Computed values

Crystal; Space group; Theory; Result
DyPSe4; #2; r²SCAN+rVV10; "m*_DOS,h 3.0 m_e; N_V (300 K) 1.3e+20 cm⁻³; energy spacing of the two uppermost valence bands 0.08 eV"
ZnV2Cl6; C2/m; r²SCAN+U+rVV10; "m*_DOS,h 9.1 m_e; N_V (300 K) 6.9e+20 cm⁻³; energy separation to the next valence band of the same spin 0.00 eV"
Bi5O7F; #12; r²SCAN+rVV10; "m*_DOS,h 9.0 m_e; N_V (300 K) 6.8e+20 cm⁻³; energy spacing of the two uppermost valence bands 0.10 eV"
WMoS4; Cmm2; r²SCAN+rVV10; "m*_DOS,h 0.77 m_e; N_V (300 K) 1.7e+19 cm⁻³; energy spacing of the two uppermost valence bands 1.05 eV"
GaBiS3; #40; r²SCAN+rVV10; "m*_DOS,h 2.5 m_e; N_V (300 K) 1e+20 cm⁻³; energy spacing of the two uppermost valence bands 0.16 eV"
InI2Br; P1; r²SCAN+rVV10; "m*_DOS,h 3.3 m_e; N_V (300 K) 1.5e+20 cm⁻³; energy spacing of the two uppermost valence bands 0.02 eV"
Mn2BrF3; #164; r²SCAN+U+rVV10; "m*_DOS,h 3.4 m_e; N_V (300 K) 1.5e+20 cm⁻³; energy separation to the next valence band of the same spin 0.00 eV; energy spacing ΔE between the α- and β-spin valence-band tops 1.64 eV"
YHoSe2Br2; #25; r²SCAN+rVV10; "m*_DOS,h 1.8 m_e; N_V (300 K) 6e+19 cm⁻³; energy spacing of the two uppermost valence bands 0.02 eV"
SiSe2; P21/c; r²SCAN+rVV10; "m*_DOS,h 6.6 m_e; N_V (300 K) 4.2e+20 cm⁻³; energy spacing of the two uppermost valence bands 0.00 eV"
Bi3O2F5; #62; DFT-r2SCAN; "m*_DOS,h 15 m_e; N_V (300 K) 1.4e+21 cm⁻³; energy spacing of the two uppermost valence bands 0.00 eV"
GaBiY2S6; #11; r²SCAN+rVV10; "m*_DOS,h 1.8 m_e; N_V (300 K) 6.2e+19 cm⁻³; energy spacing of the two uppermost valence bands 0.17 eV"
TiPtF6; #12; r²SCAN+rVV10; "m*_DOS,h 11 m_e; N_V (300 K) 8.8e+20 cm⁻³; energy spacing of the two uppermost valence bands 0.22 eV"